Computed values

Rh (Fm-3m) was studied in DFT-r2SCAN, where its density of states within about 0.2 eV of the Fermi energy equals 1.258 states/eV per atom and its average vF equals 6.345 10⁵ m/s.
Within BEEF-vdW, CdZn5 (P-62m) is found to have a density of states within about 0.2 eV of the Fermi energy of 0.363 states/eV per atom.
Nb2SnSe6 (C2/m) was studied in r2SCAN+rVV10, where its density of states within about 0.2 eV of the Fermi energy equals 0.476 states/eV per atom.
cubic Laves phase TaCr2 was studied in MN12-SX, where its density of states within about 0.2 eV of the Fermi energy equals 0.483 states/eV per atom.
Within SCAN+rVV10, CuTi2Sb3 (P-4m2) is found to have a density of states within about 0.2 eV of the Fermi energy of 0.733 states/eV per atom.
Within DFT-r2SCAN, Pd2BiTe (P-6m2) ([1-100] axis strained by +2.4%, remaining dimensions unchanged) is found to have a density of states within about 0.2 eV of the Fermi energy of 0.500 states/eV per atom, an average vF of 5.934 10⁵ m/s, an E_strain of 5.151 meV per atom and an axial stress under uniaxial loading (tensile positive) of 3.039 GPa.
Within WC, LaAu (Pm-3m) is found to have a density of states within about 0.2 eV of the Fermi energy of 0.922 states/eV per atom and an average vF of 5.741 10⁵ m/s.
Ni3In2 (P-3m1) was studied in MS2, where its density of states within about 0.2 eV of the Fermi energy equals 0.784 states/eV per atom.
SnTe2 (P63mc) was studied in DFT-HSE06, where its density of states within about 0.2 eV of the Fermi energy equals 0.219 states/eV per atom.
Within HSE12s, ZrMnPd6 (P4/mmm) is found to have a density of states within about 0.2 eV of the Fermi energy of 0.349 states/eV per atom, a spin polarization around the Fermi energy of -3.74 % and a maximum spin magnetic moment on a single atom of 4.597 Bohr magnetons.
Within rev-vdW-DF2, Ta2ReS2Se4 (P3m1) is found to have a density of states within about 0.2 eV of the Fermi energy of 0.740 states/eV per atom.
KSmO2 (R-3m) was studied in MS-PBEl, where its density of states within about 0.2 eV of the Fermi energy equals 0.924 states/eV per atom, its average vF equals 0.534 10⁵ m/s, its spin polarization around the Fermi energy equals 100 % and its maximum spin magnetic moment on a single atom equals 4.982 Bohr magnetons.
Within DFT-HSE06, CoPt5Zn4 (P4/mmm) ((001) biaxial strain, ε∥ = +1%, ε⊥ = 0) is found to have a density of states within about 0.2 eV of the Fermi energy of 0.209 states/eV per atom, a spin polarization around the Fermi energy of -5.18 % and a maximum spin magnetic moment on a single atom of 2.476 Bohr magnetons.
Within DFT-r2SCAN, Ta3Ti2W3 (Immm) (under uniaxial strain of +1.6% in the [001] direction) is found to have a density of states within about 0.2 eV of the Fermi energy of 0.965 states/eV per atom, an E_strain of 2.543 meV per atom and an axial stress under uniaxial loading (tensile positive) of 3.082 GPa.
Within AM05, Ni3Si (Pm-3m) (biaxially strained by -2% in the (110) plane) is found to have a density of states within about 0.2 eV of the Fermi energy of 0.533 states/eV per atom, an average vF of 1.549 10⁵ m/s, an E_strain of 11.05 meV per atom and an avg. in-plane stress (+ = tension) of -9.770 GPa.
TiRuCu (I4mm) was studied in r2SCAN+rVV10, where its density of states within about 0.2 eV of the Fermi energy equals 0.845 states/eV per atom and its average vF equals 2.514 10⁵ m/s.
Within DFT-HSE06, Ru2NiSn (P4/mmm) is found to have a density of states within about 0.2 eV of the Fermi energy of 0.494 states/eV per atom and an average vF of 4.311 10⁵ m/s.
ZnIr2Ge (Fm-3m) was studied in optB88-vdW+SOC, where its density of states within about 0.2 eV of the Fermi energy equals 0.386 states/eV per atom.
PtNiCu2Al6 (P3m1) was studied in GAM, where its density of states within about 0.2 eV of the Fermi energy equals 0.219 states/eV per atom.
Ca3Ag4In2 (C2/m) was studied in vdW-DF, where its density of states within about 0.2 eV of the Fermi energy equals 0.580 states/eV per atom.
Within DFT-PBEsol, MnFeIr2Co2In2 (P-4m2) is found to have a density of states within about 0.2 eV of the Fermi energy of 0.339 states/eV per atom, a spin polarization around the Fermi energy of 37.72 % and a maximum spin magnetic moment on a single atom of 3.308 Bohr magnetons.
Hf5AlRh4 (P4/mmm) (external pressure of 6 GPa) was studied in LDA (VWN), where its density of states within about 0.2 eV of the Fermi energy equals 0.786 states/eV per atom.
Within DFT (LDA), YRh2P2 (P4/nmm) (under uniaxial strain of -1% in the [001] direction) is found to have a density of states within about 0.2 eV of the Fermi energy of 0.524 states/eV per atom.
Within BEEF-vdW, In4Sb3Se (Cmmm) is found to have a density of states within about 0.2 eV of the Fermi energy of 0.568 states/eV per atom.
Within BEEF-vdW, WCo7 (Fm-3m) is found to have a density of states within about 0.2 eV of the Fermi energy of 0.961 states/eV per atom, a spin polarization around the Fermi energy of -73.98 % and a maximum spin magnetic moment on a single atom of 1.979 Bohr magnetons.
TaIr2Co (Ama2) was studied in DFT (LDA), where its density of states within about 0.2 eV of the Fermi energy equals 0.574 states/eV per atom.
Within DFT-PBEsol, PbHgSSe (P2/m) is found to have a density of states within about 0.2 eV of the Fermi energy of 0.246 states/eV per atom.
Within M11-L, Mg2Hg2ZnTe5 (R3m) is found to have a density of states within about 0.2 eV of the Fermi energy of 0.277 states/eV per atom.
Within MS-B86bl, Sc3AsSeS (Imm2) (-0.5% biaxial strain in the (001) plane) is found to have a density of states within about 0.2 eV of the Fermi energy of 0.446 states/eV per atom, an E_strain of 0.777 meV per atom and an avg. in-plane stress (+ = tension) of -0.885 GPa.
Within rSCAN, Rh5Ge (C2/m) is found to have a density of states within about 0.2 eV of the Fermi energy of 1.130 states/eV per atom.
Ti2PtSe6 (C2/m) was studied in DFT (LDA), where its density of states within about 0.2 eV of the Fermi energy equals 0.254 states/eV per atom.
Within DFT-HSE06, Sr2Hg3ZnGa4 (P-4m2) is found to have a density of states within about 0.2 eV of the Fermi energy of 0.309 states/eV per atom.